First-principles data

1. a free-standing (110) film of 6 cation layers cut from rutile (P42/mnm) TiO2, 2×1 cell, bare, doped with 2 Gd for Ti and 1 O vacancy per 38 Å² cell, dopants in the second cation layer: r2SCAN+rVV10 (remark: not checked against measurements) mean effective coordination number of Gd 6.8, mean bond length of Gd 2.328 Å, mean Bader charge of Gd 2.12 e, shortest distance from Gd to Gd 4.07 Å, shortest distance from Gd to O vacancy 1.02 Å, mean change in the bond vectors far from the dopants 0.04 Å